Simulation summary

Calculations on a Re-on-Ti substitution in NiAs-type titanium monoselenide (1 in every 18 substituted) with rev-vdW-DF2 yield a DOS near E_F (about ±0.4 eV) of 0.749 states/eV per atom. Calculations on SrIn2O4 (strontium indate) in Fd-3m with HSE06 yield a bulk modulus K of 131 GPa. Calculations on Rh2Ir3 in I4/mmm with PBEsol yield a DOS near E_F (about ±0.2 eV) of 1.052 states/eV per atom. Calculations on a neutral Au antisite on the Ti site in AuNbTi in P4/nmm (calculated in a cell of 24 atoms) with r²SCAN yield a DOS near E_F (about ±0.4 eV) of 0.835 states/eV per atom. Calculations on Y substituting for Mg in akimotoite (MgSiO3) in R-3 (1 in 8) with HSE06 (remark: doubtful: it includes the strain energy of another functional's geometry) yield an energy of substitution of 3.52 eV. With r²SCAN, we obtain for a Ni-on-Pt substitution in Al3PtTaTi in Amm2 (1 in every 6 substituted) a DOS near E_F (about ±0.4 eV) of 0.460 states/eV per atom. Calculations on the (10-10) surface of BaIrO3 in P63mc (14.8 Å film) with HSE06 yield a work function of 3.43 eV. Calculations on NbSe5 in Cmcm with BEEF-vdW (remark: doubtful) yield a DOS near E_F (about ±0.4 eV) of 0.391 states/eV per atom. With r²SCAN, we obtain for ordered W1.5Mo1.5Al in Pmm2 a DOS near E_F (about ±0.4 eV) of 0.399 states/eV per atom, a G_H of 141.8 GPa, a Hill-averaged Young's modulus of 358.3 GPa, a Poisson's ratio (Voigt–Reuss–Hill average) of 0.264, a longitudinal wave velocity of the polycrystalline aggregate of 6.024 km s⁻¹ and an isotropic aggregate V_S of 3.414 km s⁻¹. Calculations on the (100) surface of Sr4Sb2N in I4/mmm (12.6 Å film) with r²SCAN yield a mean nearest-neighbour (NN) spacing of 2.836 Å, a film thickness (nucleus to nucleus) of 10.35 Å and a minimum atomic pair distance r_min of 2.505 Å. With r²SCAN, we obtain for AuBa2Se(1 0 0) surface in Cmcm (11.3 Å thick layer) a surface energy per unit area of 0.61 J/m². With PET-MAD-S 1.6 (machine-learned potential), we obtain for ordered AlAs0.5Sb0.5(0 1 0) surface in Pmc2_1 (7.2 Å thick layer) a surface energy per unit area of 0.60 J/m². Calculations on a neutral Ar interstitial in Ga2In9Mg in P4/mmm (calculated in a cell of 24 atoms) with r²SCAN yield a DOS near E_F (about ±0.4 eV) of 0.374 states/eV per atom. With HSE06, we obtain for RhIr3(1 1 1) surface in Pm-3m (8.8 Å thick layer) (remark: doubtful) a DOS near E_F (about ±0.2 eV) of 0.845 states/eV per atom. With TM, we obtain for an In-on-Sn substitution (site 2 of 2) in Sn2AgAs3 in Cc (1 in every 12 substituted) a computed highest occupied to lowest unoccupied eigenvalue gap of 0.000 eV. Calculations on a neutral Te interstitial in CdZn4Te5 in Cm (30-atom cell, from the pure elements) with PET-OMat-S (machine-learned potential) yield a ΔE_f of 2.11 eV. Calculations on GaPt2Zr2(0 1 0) surface in C2/c (8.4 Å thick layer) with HSE06 yield a computed E_gap of 0.00 eV. With PET-MAD-S 1.6 (machine-learned potential), we obtain for Bi3Ti4Sb in R3 an isotropic aggregate V_S of 2.087 km s⁻¹ and a Θ_D (elastic) of 250.6 K. With r²SCAN, we obtain for the (11-20) surface of YNi4GaAl2 in R-3m (8.0 Å film) a mean nearest-neighbour (NN) spacing of 2.425 Å, a film thickness (nucleus to nucleus) of 6.441 Å and a minimum atomic pair distance r_min of 2.307 Å. With r²SCAN, we obtain for the (110) surface of Co2PdNi2 in I4/mmm (7.2 Å film) a mean nearest-neighbour (NN) spacing of 2.431 Å, a film thickness (nucleus to nucleus) of 5.841 Å and a minimum atomic pair distance r_min of 2.362 Å. Calculations on Ir3Y2LaMg3 in Amm2 with r²SCAN yield a DOS near E_F (about ±0.2 eV) of 0.490 states/eV per atom. Calculations on Te substituting for S in CdHg2SSe2 in Cm (1 in 6) with r2SCAN+D4 (remark: doubtful: it includes the strain energy of another functional's geometry) yield an energy of substitution of 0.57 eV. With r²SCAN, we obtain for a neutral Ag antisite on the Sc site in AgFeSc2 in P4/mmm (calculated in a cell of 32 atoms) a mean radial displacement of the defect's first coordination shell (positive outward) of -0.026 Å and a greatest distance moved by any host atom of 0.177 Å. With HSE06, we obtain for a (110)-cut slab of CuTiZr2 (≈11 Å thick, Cu → Au substitution at the outermost Cu sites) a work function of 4.11 eV.